When OsYB<sub>4</sub> in Pbam, #55 (DFT-r2SCAN optimised structure, c<sub>0</sub> < a<sub>0</sub> < b<sub>0</sub>) is calculated with r2SCAN + Boltzmann transport with a constant mean free path (remark: this method missed its lab check), the ordinary Hall coefficient for B ∥ a and ω<sub>cτ</sub> ≪ 1 at 295 K (R<sub>H</sub> < 0 for electrons) is -8.08 ×10⁻¹⁰ m³/C, the ordinary Hall coefficient for B ∥ b and ω<sub>cτ</sub> ≪ 1 at 295 K (R<sub>H</sub> < 0 for electrons) is -8.76 ×10⁻¹⁰ m³/C, the low-field ordinary R<sub>H</sub> (295 K, H ∥ c) is -9.07 ×10⁻¹⁰ m³/C and the ordinary ⟨R<sub>H</sub>⟩ (295 K, B → 0, orientation average) is -8.64 ×10⁻¹⁰ m³/C.
When a surface Hf atom (bonded to 6 O, and to Co of the adsorbate; 1.6 Å below the adsorbate-free surface's top heavy atom) beside intact adsorbed CoCp(CO)2 on hydroxylated monoclinic HfO2(-111), with 2.3 terminal OH and 2.3 bridging OH per nm² (coverage 0.76 per nm²) is calculated with r2SCAN ΔSCF on r2SCAN+rVV10 geometries (remark: its lab check passed, but had no case like this; its calibration, in a metal, may not carry over; a bond of the surface opens; less sure, as electrons probably drifted into a level that the hole pulls down; less sure for a transition metal in a compound), the binding energy E<sub>b</sub> of the hafnium 4f7/2 level with respect to the vacuum level of the surface without adsorbates (calibrated to one measured line) is 21.36 eV.
When gaseous WOCl (name: chlorooxotungsten) is calculated with PBE0-D3(BJ)//ωB97X-D3(BJ) (remark: not checked against measurements; a ground state's spin is unsure), the adiabatic electron affinity (AEA) is 1.65 eV and the vertical electron detachment energy of the anion is 1.78 eV.
We ran harmonic transition-state theory on rev-vdW-DF2 on the reaction C2H2* → 2 CH* on Mo/N-terminated β-Mo2N(001) (remark: this method missed its lab check on barriers) and found that its lg(k<sub>fwd</sub>/s⁻¹) at 200 °C is -3.5, its lg(k<sub>fwd</sub>/s⁻¹) at 300 °C is -0.6, its lg(k<sub>fwd</sub>/s⁻¹) at 400 °C is 1.5, its log₁₀(k_−1/s⁻¹), reverse step, per site with θ = 1 for each reacting adsorbate, T = 300 °C is -10.5 and its log10 of the fraction of gas-phase collisions with the surface that lead to reaction at 300 °C is 0.0.
We ran PBEsol on a 5-atom Mo cluster on α-cristobalite SiO2(101) with 4.9 single silanols per nm² (lowest form found, unreacted with the surface) (remark: the same calculation in r2SCAN+rVV10 missed its lab check; may include a change of the surface itself; rests on an intact structure that is metastable against reacting with the surface) and found that its cluster binding energy per atom vs. separated adatoms on the surface (positive = bound) is 3.68 eV, its detachment energy of one atom to an isolated adatom is 4.85 eV, its energy per atom relative to the bulk metal is 3.14 eV, its average binding energy per atom of the supported cluster, free-atom reference (positive = bound) is 3.98 eV and its splitting energy into 3-atom + 2-atom adsorbed clusters is 4.88 eV.
When a coherent, periodic (111) multilayer of perovskite-phase SrTiO<sub>3</sub> and LaScO<sub>3</sub> (1 and 1 cation planes in turn, stress-free, space group Pc, pseudocubic axes a ≤ b ≤ c, single domain at 0 K and fixed strain) is calculated with r2SCAN+rVV10 with PBEsol's Born charges and ε∞ (remark: this method missed its lab check; the cell is polar, so this may be a frozen ferroelectric's response; omits the quantum motion that keeps real SrTiO3 non-polar), the average static dielectric constant is 41.1, the out-of-plane ε<sub>s</sub> is 42.9, the total (electronic + ionic) dielectric constant along a is 41.5, the static permittivity ε<sub>b</sub> is 40.9 and the static k value in the c direction is 40.9.
We ran B2GP-PLYP-D3(BJ)//ωB97X-D3(BJ) on the ScH(NH<sub>2</sub>) + H⁺ + 2e⁻ channel in the electron ionization of gas-phase ScH<sub>2</sub>(NH<sub>2</sub>) (remark: not checked against measurements) and found that its thermodynamic threshold energy at 0 K is 16.65 eV.
When the gas-phase reaction SnCl4(C2H4) → SnCl4 + C2H4 is calculated with r2SCAN-D4//PBE0-D3(BJ) (remark: not checked against measurements; a ligand is only loosely held), the enthalpy of bond dissociation at 298 K is 8.5 kJ/mol.